Computed values

When tetragonal Co2NiPdPt2 (space group P4mm) is calculated with PET-OMat-S (machine-learned potential), the single-crystal elastic constant C44 is 109.7 GPa and the Poisson's ratio (Hill) is 0.275.
We ran PBEsol on tetragonal AlAu10InMn2 (space group I4/mmm) and found that its crystal density is 14.73 g cm⁻³, its lattice parameter c is 15.32 Å, its In–neighbour distance averaged over the 8 closest atoms is 2.749 Å and its Al–neighbour distance averaged over the 8 closest atoms is 2.687 Å.
We ran r2SCAN on the (10-11) surface plane of rhombohedral Ga2InLa4 (space group R-3m) (t_film = 13.4 Å) and found that its average DOS within approximately ±0.2 eV of the Fermi level is 0.779 states/eV per atom.
We ran HSEsol on the (100) surface plane of orthorhombic Ni2PtRu3 (space group Pmma) (t_film = 7.4 Å) and found that its calculated band gap E_g is 0.00 eV.
When the (110) surface plane of tetragonal Se4Zr5 (space group I4/m) (t_film = 14.6 Å) is calculated with HSE06, the work function Φ is 3.45 eV.
We ran r2SCAN on a neutral Si monovacancy in trigonal MnSi2Zr6 (space group P31m) (27-atom simulation cell, with respect to the elemental phases) and found that its ΔE_f is 3.42 eV.
When the (110) surface plane of tetragonal AgGa5Mg4 (space group P4/mmm) (t_film = 8.5 Å) is calculated with r2SCAN, the average nearest-neighbor distance ⟨d_NN⟩ is 2.852 Å, the distance between the top and bottom atomic planes of the slab is 6.840 Å and the shortest interatomic distance d_min is 2.794 Å.
When Mg2In7 (space group P-31m) is calculated with r²SCAN+SOC (remark: doubtful: the k-mesh, or the interpolation on it, may be too coarse), the average DOS within approximately ±0.2 eV of the Fermi level is 0.263 states/eV per atom.
We ran AK13 on a Sn-on-As substitution in monoclinic As2NaO7Sc (space group C2) (25% Sn substitution) and found that its net magnetic moment of the simulation cell (spin only) is 1 Bohr magnetons and its largest single-site spin moment (m_max) is 0.707 Bohr magnetons.
We ran HSE03 on a P-on-Se substitution (site 3 of 5) in monoclinic Cd6Se5Te (space group Pm) (1/10 substitution) (remark: doubtful) and found that its calculated widest gap in the density of states around E_F is 0.880 eV, its net magnetic moment of the simulation cell (spin only) is 0.000 Bohr magnetons and its largest single-site spin moment (m_max) is 0.000 Bohr magnetons.
When a Zn-on-Au substitution in tetragonal Au2Ti (space group I4/mmm) (1/18 substitution) is calculated with PBEsol+DMFT, the largest paramagnetic-state d-shell local moment at long times is 0.473 Bohr magnetons and the max. instantaneous d moment is 1.713 Bohr magnetons.
When an Ir-on-Fe substitution in ε-FeSi (space group P2_13) (1/16 substitution) is calculated with r2SCAN (remark: doubtful: the moment doesn't fit the electron count, so bands are partly filled on this k-mesh), the calculated electronic gap between occupied and empty levels is 0.000 eV.
When a sheet of Sb2SSeI2 (space group Pm) (2 layers) is calculated with TASK (remark: doubtful), the ionisation energy is 5.81 eV.
When PdNi5Te4Se4 (space group Imm2) is calculated with mBEEF, the average DOS within approximately ±0.4 eV of the Fermi level is 0.574 states/eV per atom.
When the (010) surface plane of orthorhombic Rh3Ta2 (space group Fdd2) (t_film = 13.1 Å) is calculated with HSE06, the work function Φ is 4.46 eV.
When the (11-20) surface plane of hexagonal AsPSc2 (space group P6_3/mmc) (t_film = 7.5 Å) is calculated with r2SCAN, the ionisation energy is 4.37 eV.
When a neutral Se monovacancy (site 1 of 2) in monoclinic PtSeTe (space group C2/m) (36 atoms per supercell) is calculated with r²SCAN+D3(BJ), the average DOS within approximately ±0.4 eV of the Fermi level is 0.262 states/eV per atom.
When Zr2NbTe6 (space group C2/m) is calculated with r²SCAN+D3(BJ), the cell volume per atom is 30.1 Å³/atom.
We ran HSE06 on monoclinic AsCdSbSn (space group Cm) and found that its cell volume per atom is 31.7 Å³/atom.
We ran vdW-DF2 on a neutral Cu monovacancy (14-fold site) in tetragonal Cu4Mg5Rh (space group P4/mmm) (40-atom simulation cell, with respect to the elemental phases) (remark: doubtful: it includes the strain energy of another functional's geometry) and found that its ΔE_f is 0.43 eV.
When the (100) surface plane of orthorhombic Rh5Ti (space group Cmmm) (t_film = 7.6 Å) is calculated with BLYP, the average DOS within approximately ±0.2 eV of the Fermi level is 1.345 states/eV per atom.
When a neutral Ca antisite on the Al site (site 2 of 3) in rhombohedral Al9Ca2Y (space group R-3m) (48-atom simulation cell, with respect to the elemental phases) is calculated with r2SCAN (remark: doubtful), the ΔE_f is 1.09 eV.
When the (100) surface plane of tetragonal CaNO2Ta (space group I4/mcm) (t_film = 5.4 Å) is calculated with r²SCAN+D3(BJ), the EA is 2.46 eV.
We ran LDA on monoclinic Al6CuTi7 (space group P2/m) and found that its average DOS within approximately ±0.4 eV of the Fermi level is 0.934 states/eV per atom.